Simulation summary

a-In-Zn-O (cation ratio In:Zn = 1:1), In atom (bonded to 5 O; 3.32 Å from the defect) at an O vacancy holding one H (charge -1; as H on metal; the missing O was bonded to 1 In and 3 Zn; nearest metals Zn at 2.2 Å, Zn at 2.2 Å, Zn at 2.2 Å, In at 2.3 Å and Zn at 2.7 Å); LAK on r2SCAN geometries (remark: such values missed their lab check, which had only other elements; a learned potential made the glass; it may ionize in a larger cell; metals trap two of the electrons, and in HSE06 such forms are almost never as stable as charge +1; the sign means little, as η is near 1); ¹¹⁵In nuclear quadrupole coupling constant (C_Q) -119 MHz
amorphous mixed oxide of indium, gallium and zinc in the atomic proportions 5:1:6, In atom (bonded to 5 O at 2.10 to 2.35 Å), defect-free, quenched sample 7; DFT (r2SCAN) (remark: such values missed their lab check, which had only other elements; a learned potential made the glass); ¹¹⁵In nuclear quadrupole coupling constant (C_Q) -218 MHz; EFG asymmetry parameter η 0.84
amorphous mixed oxide of indium, gallium and zinc in the atomic proportions 4:1:1, In atom (bonded to 6 O; 2.68 Å from the defect) (the higher in coupling of 2 such) at interstitial H (charge +1; as a hydroxyl; nearest metals In at 2.6 Å, In at 2.7 Å, In at 2.7 Å, In at 3.0 Å and In at 3.1 Å); HSE06 on r2SCAN geometries (remark: such values missed their lab check, which had only other elements; a learned potential made the glass); ¹¹⁵In nuclear quadrupole coupling constant (C_Q) 76 MHz
a-In-Zn-O (cation ratio In:Zn = 5:1), In atom (bonded to 6 O; to 5 O without the defect; 2.87 Å from the defect) at interstitial H (charge -1; as a hydroxyl; nearest metals Zn at 2.5 Å, Zn at 2.7 Å, In at 2.8 Å, In at 2.8 Å and In at 2.9 Å); LAK on r2SCAN geometries (remark: such values missed their lab check, which had only other elements; a learned potential made the glass; it may ionize in a larger cell; metals trap two of the electrons, and in HSE06 such forms are almost never as stable as charge +1); ¹¹⁵In nuclear quadrupole coupling constant (C_Q) 305 MHz
a-In-Zn-O (cation ratio In:Zn = 1:2), In atom (bonded to 5 O; 3.36 Å from the defect) at an O vacancy (charge +2; the missing O was bonded to 2 In and 2 Zn; nearest metals Zn at 2.2 Å, In at 2.5 Å, In at 2.6 Å, Zn at 2.7 Å and Zn at 3.1 Å); LAK on r2SCAN geometries (remark: such values missed their lab check, which had only other elements; a learned potential made the glass); ¹¹⁵In nuclear quadrupole coupling constant (C_Q) -138 MHz
a-In-Ga-O (cation ratio In:Ga = 3:1), In atom (with a share of the trapped electrons; neighbours O at 2.11, 2.15 and 2.17 Å; nearest metal In at 2.71 Å; 2.01 Å from the defect) at an O vacancy with one H 3.7 Å away (charge -1; as H on metal; the missing O was bonded to 2 In and 1 Ga; the metals nearest to the vacant site are In at 2.0 Å, In at 2.0 Å, In at 3.4 Å, In at 3.4 Å and In at 3.5 Å); HSE06 on r2SCAN geometries (remark: such values missed their lab check, which had only other elements; a learned potential made the glass; metals trap two of the electrons, and in HSE06 such forms are almost never as stable as charge +1); ¹¹⁵In nuclear quadrupole coupling constant (C_Q) -498 MHz; EFG asymmetry parameter η 0.05
amorphous In-Ga-Zn oxide (In:Ga:Zn = 2:1:3), In atom (bonded to 6 O; 2.67 Å from the defect) at interstitial H (charge -1; as a hydroxyl; nearest metals Ga at 2.3 Å, In at 2.7 Å, Zn at 2.7 Å, In at 2.9 Å and In at 3.0 Å); LAK on r2SCAN geometries (remark: such values missed their lab check, which had only other elements; a learned potential made the glass; the structure isn't a minimum in HSE06; it may ionize in a larger cell; metals trap two of the electrons, and in HSE06 such forms are almost never as stable as charge +1); ¹¹⁵In nuclear quadrupole coupling constant (C_Q) -316 MHz
amorphous mixed oxide of indium, gallium and zinc in the atomic proportions 2:1:1, In atom (bonded to 6 O; 3.85 Å from the defect) (the lower in coupling of 2 such) at an O vacancy holding two H (charge 0; as two H on metals; the missing O was bonded to 3 In; nearest metals In at 1.9 Å, In at 2.1 Å, In at 2.3 Å, In at 3.1 Å and Ga at 3.4 Å); HSE06 on r2SCAN geometries (remark: such values missed their lab check, which had only other elements; a learned potential made the glass); ¹¹⁵In nuclear quadrupole coupling constant (C_Q) 128 MHz
a-In-Ga-O (cation ratio In:Ga = 1:1), In atom (neighbours O at 2.06, 2.09, 2.17, 2.17 and 2.23 Å; nearest metal In at 3.09 Å; 2.61 Å from the defect) at an O vacancy (charge +2; the missing O was bonded to 3 In and 1 Ga; nearest metals In at 2.4 Å, In at 2.4 Å, Ga at 2.5 Å, In at 2.6 Å and Ga at 3.1 Å); LAK on r2SCAN geometries (remark: such values missed their lab check, which had only other elements; a learned potential made the glass; includes a lasting rearrangement of the glass); ¹¹⁵In nuclear quadrupole coupling constant (C_Q) 277 MHz; EFG asymmetry parameter η 0.80
a-In-Ga-O (cation ratio In:Ga = 1:5), In atom (with a share of the trapped electrons; neighbours O at 2.12, 2.14, 2.17 and 2.29 Å; nearest metal Ga at 2.66 Å; 1.8 Å from the defect) at an O vacancy (charge 0; the missing O was bonded to 1 In and 2 Ga; nearest metals Ga at 1.5 Å, In at 1.8 Å, Ga at 2.3 Å, Ga at 3.2 Å and Ga at 3.4 Å); HSE06 on r2SCAN geometries (remark: such values missed their lab check, which had only other elements; a learned potential made the glass); ¹¹⁵In nuclear quadrupole coupling constant (C_Q) 395 MHz; EFG asymmetry parameter η 0.47
amorphous mixed oxide of indium, gallium and zinc in the atomic proportions 1:2:1, In atom (with a share of the trapped electrons; neighbours O at 2.06, 2.15, 2.33 and 2.64 Å; nearest metal Zn at 2.53 Å; 3.44 Å from the defect) at interstitial H (charge -1; as a hydroxyl; nearest metals Zn at 2.3 Å, Zn at 2.4 Å, Ga at 2.6 Å, Zn at 2.8 Å and Ga at 3.1 Å); LAK on r2SCAN geometries (remark: such values missed their lab check, which had only other elements; a learned potential made the glass; metals trap two of the electrons, and in HSE06 such forms are almost never as stable as charge +1; the sign means little, as η is near 1); ¹¹⁵In nuclear quadrupole coupling constant (C_Q) -394 MHz; EFG asymmetry parameter η 0.91
amorphous In-Ga oxide (In:Ga = 2:1), In atom (bonded to 6 O; 3.38 Å from the defect) (the lower in coupling of 2 such) at an O vacancy (charge 0; the missing O was bonded to 2 In and 1 Ga; nearest metals In at 1.7 Å, Ga at 1.9 Å, In at 2.4 Å, In at 3.4 Å and In at 3.4 Å); LAK on r2SCAN geometries (remark: such values missed their lab check, which had only other elements; a learned potential made the glass; it may ionize in a larger cell); ¹¹⁵In nuclear quadrupole coupling constant (C_Q) -56 MHz
amorphous mixed oxide of indium, gallium and zinc in the atomic proportions 3:1:1, In atom (bonded to 6 O; 3.97 Å from the defect) at an O vacancy (charge +2; the missing O was bonded to 4 In; nearest metals In at 2.2 Å, In at 2.4 Å, In at 2.5 Å, In at 2.8 Å and Zn at 3.3 Å); DFT (r2SCAN) (remark: such values missed their lab check, which had only other elements; a learned potential made the glass; includes a lasting rearrangement of the glass); ¹¹⁵In nuclear quadrupole coupling constant (C_Q) 97 MHz; EFG asymmetry parameter η 0.68
amorphous mixed oxide of indium, gallium and zinc in the atomic proportions 10:1:1, In atom (bonded to 5 O at 2.06 to 2.28 Å), defect-free, quenched sample 6; DFT (r2SCAN) (remark: such values missed their lab check, which had only other elements; a learned potential made the glass); ¹¹⁵In nuclear quadrupole coupling constant (C_Q) 177 MHz; EFG asymmetry parameter η 0.41
a-In-Ga-O (cation ratio In:Ga = 1:2), In atom (neighbours O at 2.02, 2.07, 2.28, 2.28, 2.32 and 2.56 Å; nearest metal In at 3.07 Å; 3.96 Å from the defect) at an O vacancy (charge +2; the missing O was bonded to 1 In and 3 Ga; nearest metals Ga at 1.8 Å, Ga at 2.3 Å, In at 2.8 Å, Ga at 3.2 Å and Ga at 3.5 Å); LAK on r2SCAN geometries (remark: such values missed their lab check, which had only other elements; a learned potential made the glass); ¹¹⁵In nuclear quadrupole coupling constant (C_Q) -412 MHz; EFG asymmetry parameter η 0.20
amorphous mixed oxide of indium, gallium and zinc in the atomic proportions 1:4:1, In atom (bonded to 6 O; 3.39 Å from the defect) at interstitial H (charge +1; as a hydroxyl; nearest metals Ga at 2.3 Å, Zn at 2.3 Å, Ga at 2.4 Å, Ga at 2.5 Å and In at 2.8 Å); DFT (r2SCAN) (remark: such values missed their lab check, which had only other elements; a learned potential made the glass); ¹¹⁵In nuclear quadrupole coupling constant (C_Q) 128 MHz; EFG asymmetry parameter η 0.51
amorphous form of In2O3, In atom (with a share of the trapped electrons; neighbours O at 2.16, 2.17, 2.18 and 2.26 Å; nearest metal In at 2.92 Å; 2.58 Å from the defect) at interstitial H (charge -1; as a hydroxyl; nearest metals In at 2.6 Å, In at 2.7 Å, In at 2.7 Å, In at 2.7 Å and In at 2.9 Å); DFT (r2SCAN) (remark: such values missed their lab check, which had only other elements; a learned potential made the glass; it may ionize in a larger cell; metals trap two of the electrons, and in HSE06 such forms are almost never as stable as charge +1; the sign means little, as η is near 1); ¹¹⁵In nuclear quadrupole coupling constant (C_Q) -171 MHz; EFG asymmetry parameter η 0.92